Crystal & Functional & Remark & Reaction threshold energy from thermochemistry at 0 K [eV] \\
\hline
gas-phase ReO2⁺ production via e⁻ + ReO2(NH2) → ReO2⁺ + NH2 + 2e⁻ & r2SCAN-D4//ωB97X-D3(BJ) & not checked against measurements; a ground state's spin is unsure & 13.76 \\
gas-phase ion-pair formation e⁻ + GeMe3(NSi2H6) → GeMe3⁺ + NSi2H6⁻ + e⁻ & r2SCAN-D4//ωB97X-D3(BJ) & not checked against measurements & 7.39 \\
gas-phase dissociative ionization e⁻ + Zn(allyl)2 → Zn(allyl) + allyl⁺ + 2 e⁻ & CCSD(T)//ωB97X-D3(BJ) & not checked against measurements & 10.59 \\
loss of F⁻ from SiFBr2I on gas-phase electron attachment to leave neutral SiBr2I & B2GP-PLYP-D3(BJ)//ωB97X-D3(BJ) & not checked against measurements & 2.87 \\